Ba₂CaRuSe₆ in I4/m by r2SCAN → formation energy -1.3 eV atom⁻¹
Al₅MgSc₄ in P4/mmm, +3% biaxial strain parallel to (001), zero out-of-plane strain by HSE06 → computed E_gap 0.0 eV
HfTaW6S12Se4 in Imm2 by rev-vdW-DF2 → computed E_gap 0.0 eV
Au₃In₂Pd₃ in Pmmm, -0.5% uniaxial strain parallel to [001] by r2SCAN → longest Pd–neighbour distance in the first coordination sphere 2.928 angstrom, average lateral strain 0.213 %